Simulation summary

A neutral Se-on-S antisite in a sheet of TiSSe (36-atom cell, from the pure elements) was studied in GGA-PBEsol (remark: doubtful), where its formation energy equals 0.40 eV.
Within PBE+D4, the neutral aluminum vacancy (VAl) (site 1 of 3) in monoclinic In2Al3As4Sb [Cm, No. 8] (pure-element reservoirs, 30-atom supercell) (remark: doubtful: it includes the strain energy of another functional's geometry) is found to have a formation energy of 3.63 eV.
Neutral silicon on the tin site (SiSn) (next to 2 Ge and 2 Si) in orthorhombic Sn3Si3Ge10 [Imm2, No. 44] (pure-element reservoirs, 32-atom supercell) was studied in MACE-MPA-0 (machine-learned potential), where its formation energy equals -0.01 eV.
The neutral lithium vacancy (VLi) in trigonal LiAgCl2 [P3m1, No. 156] (pure-element reservoirs, 36-atom supercell) was studied in GGA-PBE, where its formation energy equals 3.72 eV.
Within r2SCAN+rVV10, the neutral molybdenum vacancy (VMo) in monoclinic TaMoSe4 [Cm, No. 8] (pure-element reservoirs, 36-atom supercell) is found to have a formation energy of 4.25 eV.
Neutral interstitial bromine (Br_i) in cubic Sr3AsBr3 [Pm-3m, No. 221] (pure-element reservoirs, 28-atom supercell) was studied in r²SCAN, where its formation energy equals -0.89 eV.
Within LAK, the neutral selenium vacancy (VSe) in rhombohedral PbCdSSe [R3m, No. 160] (pure-element reservoirs, 28-atom supercell) (remark: doubtful: it includes the strain energy of another functional's geometry) is found to have a formation energy of 2.18 eV.
Within MACE-MPA-0 (machine-learned potential), the neutral oxygen vacancy (VO) in B8 BaO (36-atom simulation cell, Ba-rich chemical potentials) is found to have a formation energy of 0.33 eV.
The neutral oxygen vacancy (VO) (site 4 of 4) in monoclinic Y2TaNbO8 [C2, No. 5] (pure-element reservoirs, 24-atom supercell) was studied in GGA-PBE, where its formation energy equals 6.25 eV.
The neutral lithium interstitial (Li_i) in rhombohedral Sc2GaAlO6 [R3, No. 146] (pure-element reservoirs, 40-atom supercell) was studied in vdW-DF2 (remark: doubtful: it includes the strain energy of another functional's geometry), where its formation energy equals 1.83 eV.
Within PW91, neutral indium on the scandium site (InSc) in rhombohedral ScIn2GaO6 [R3, No. 146] (pure-element reservoirs, 40-atom supercell) (remark: doubtful: it includes the strain energy of another functional's geometry) is found to have a formation energy of 5.37 eV.
A neutral V vacancy in NbVC2 [R-3m] (28-atom cell, from the pure elements) was studied in r²SCAN (remark: doubtful: it includes the strain energy of another functional's geometry), where its formation energy equals 4.70 eV.
Within BLYP, a neutral H interstitial in Pt3NiAl4 [R3] (32-atom cell, from the pure elements) (remark: doubtful: it includes the strain energy of another functional's geometry) is found to have a formation energy of 0.96 eV.
The neutral niobium vacancy (VNb) in rhombohedral TiNbC2 [R-3m, No. 166] (pure-element reservoirs, 28-atom supercell) was studied in GGA-PBEsol, where its formation energy equals 6.69 eV.
Within SevenNet-0 (machine-learned potential), the neutral tantalum vacancy (VTa) in orthorhombic Ta2F [Fmmm, No. 69] (36-atom simulation cell, Ta-rich chemical potentials) (remark: doubtful: it relaxed to a cell whose proportions differ from the given one's by over 8%) is found to have a formation energy of 0.90 eV.
Within PET-MAD-S 1.6 (machine-learned potential), a neutral Cu vacancy (site 3 of 3) in eta2-AlCu [C2/m] (30-atom cell, Cu-rich) is found to have a formation energy of 1.01 eV.
Within PET-OMat-S+D3(BJ) (machine-learned potential), the neutral magnesium vacancy (VMg) in trigonal MgGeN2 [P3m1, No. 156] (pure-element reservoirs, 36-atom supercell) is found to have a formation energy of 6.39 eV.
The neutral strontium vacancy (VSr) (4-fold site) in orthorhombic Sr5Si3 [Fmmm, No. 69] (32-atom simulation cell, Si-rich chemical potentials) was studied in PET-OMat-S (machine-learned potential), where its formation energy equals 0.48 eV.
Within GGA-PBEsol, the neutral indium vacancy (VIn) in hexagonal In2GaAlO6 [P-6m2, No. 187] (pure-element reservoirs, 30-atom supercell) is found to have a formation energy of 8.97 eV.
Within AM05, neutral interstitial hafnium (Hf_i) in tetragonal Hf3ZrO8 [I-42m, No. 121] (pure-element reservoirs, 24-atom supercell) (remark: doubtful: it includes the strain energy of another functional's geometry) is found to have a formation energy of 3.62 eV.
Within r²SCAN, the neutral oxygen interstitial (O_i) in tetragonal LaPd2Ge2 [I4/mmm, No. 139] (pure-element reservoirs, 25-atom supercell) is found to have a formation energy of -2.05 eV.
A neutral I vacancy (site 2 of 2) in TlGeI3 [Cmcm] (30-atom cell, from the pure elements) was studied in GGA-PBE (remark: doubtful), where its formation energy equals 2.14 eV.
Within PET-OMat-S (machine-learned potential), neutral interstitial sulfur (S_i) in triclinic Sn4S5Se3 [P1, No. 1] (pure-element reservoirs, 24-atom supercell) (remark: doubtful: it includes the strain energy of another functional's geometry) is found to have a formation energy of 1.75 eV.
Within GGA-PBEsol, the neutral hydrogen vacancy (VH) in cubic Sr2FeH6 [Fm-3m, No. 225] (pure-element reservoirs, 36-atom supercell) (remark: doubtful: it includes the strain energy of another functional's geometry) is found to have a formation energy of 1.86 eV.
The neutral antimony vacancy (VSb) (next to 3 Al and 1 Ga) in trigonal GaAl2Sb3 [P3m1, No. 156] (pure-element reservoirs, 24-atom supercell) was studied in PW91 (remark: doubtful: it includes the strain energy of another functional's geometry), where its formation energy equals 3.15 eV.
Within GGA-PBEsol, a neutral Si interstitial in Ge5SiN8 [I-4] (28-atom cell, from the pure elements) (remark: doubtful: it includes the strain energy of another functional's geometry) is found to have a formation energy of 4.19 eV.
The neutral niobium vacancy (VNb) (site 2 of 2) in orthorhombic Nb2WMoSe8 [Pmm2, No. 25] (pure-element reservoirs, 24-atom supercell) was studied in DFT-LDA (remark: doubtful: it includes the strain energy of another functional's geometry), where its formation energy equals 4.52 eV.
The neutral tellurium vacancy (VTe) in cubic Cs3TeF [Pm-3m, No. 221] (pure-element reservoirs, 35-atom supercell) was studied in GGA-PBE, where its formation energy equals 3.82 eV.
The neutral magnesium vacancy (VMg) in gamma-MgH2 (24-atom simulation cell, H-rich chemical potentials) was studied in revTPSS (remark: doubtful: it includes the strain energy of another functional's geometry), where its formation energy equals 2.22 eV.
Neutral interstitial copper (Cu_i) in hcp Cu [P63/mmc, No. 194] (pure-element reservoirs, 36-atom supercell) was studied in GGA-PBE (remark: doubtful), where its formation energy equals 3.76 eV.
A neutral Te vacancy (site 2 of 6) in BiSb3Te6 [Cm] (30-atom cell, from the pure elements) was studied in PET-OMAD-S+D3(BJ) (machine-learned potential), where its formation energy equals 1.48 eV.
The neutral hafnium vacancy (VHf) in t-HfO2 (24-atom simulation cell, Hf-rich chemical potentials) was studied in GGA-PBEsol, where its formation energy equals 16.73 eV.